When the (101) surface of bismuth oxytelluride in I4/mmm (7.6 Å film) is calculated with DFT (PBE), the CBM depth below vacuum is 3.34 eV.
When a two-dimensional (2D) nanosheet of Sc2Ge2Se5 in P-3m1 (1 layer) is calculated with rVV10, the formation energy from the elements is -0.97 eV atom⁻¹.